DFT results

- MoSTe (R3m): r2SCAN+rVV10 bulk modulus B0 51 GPa
- Li2NaAs (Fm-3m): SCAN bulk modulus B0 34 GPa
- PbSrHf2O6 (Fm-3m, no. 225): PBEsol bulk modulus B0 182 GPa
- Ag3BiSe3 (R3c): PET-OMat-S+D3(BJ) (machine-learned potential) bulk modulus B0 34 GPa
- BaFe2PbO6 (P4/mmm): PET-OMat-S (machine-learned potential) bulk modulus B0 123 GPa
- Ga6N5P (Cm): MACE-MPA-0 (machine-learned potential) bulk modulus B0 110 GPa
- WCo (P-6m2), on the lattice of WRu: PBEsol bulk modulus B0 168 GPa
- YAlN2 (P3m1): PBEsol bulk modulus B0 138 GPa
- Ga4P2AsSb (Cm, no. 8): PBEsol bulk modulus B0 70 GPa
- GeSi4C5 (I-4): SevenNet-l3i5 (machine-learned potential) bulk modulus B0 196 GPa
- SrCdO2 (R-3m, no. 166), fixed SrCaO2 cell: LDA bulk modulus B0 110 GPa
- WTaC2 (P4/mmm, no. 123), fixed NbTaC2 cell: PBE bulk modulus B0 296 GPa
- FeVSi2 (P21): MACE-MPA-0 (machine-learned potential) bulk modulus B0 159 GPa
- ordered Si0.5Ge0.5 (Cm, no. 8): PET-OMat-S (machine-learned potential) bulk modulus B0 72 GPa
- Mg7S6Se (Imm2): PET-OMat-S (machine-learned potential) bulk modulus B0 53 GPa
- CoPtNi (I4mm, no. 107): EAM (force field) bulk modulus B0 193 GPa